First-principles data

Crystal, Space group, Theory, Remark, Energy of mixing from Ba2MnTeO6 and Sr2MnTeO6 in the Fm-3m structure [meV/atom]
MnSrBaTeO6, "F-43m, cubic", WC, not the ground state; doubtful: it includes the strain energy of another functional's geometry, 5.269